Calculated properties

Calculations on Ca2AsI (R-3m, rhombohedral) with r2SCAN yield a B0 of 34 GPa.
With r2SCAN, we obtain for AcAs (Fm-3m, cubic) a B0 of 64 GPa.
Calculations on ScFe6Ga6 (Immm, orthorhombic) with r2SCAN yield a B0 of 131 GPa.
Calculations on VMnP (Pnma, orthorhombic) with r2SCAN yield a B0 of 180 GPa.
Calculations on LiNiO2 (C2/m, monoclinic) with r2SCAN yield a B0 of 140 GPa.
With r2SCAN, we obtain for CuAu-ordered Ga2SbAs a B0 of 61 GPa.
With r2SCAN, we obtain for LiCaNiH6 (F-43m, cubic) a B0 of 48 GPa.
Calculations on ZrSi2 (Cmcm) with r2SCAN yield a B0 of 130 GPa.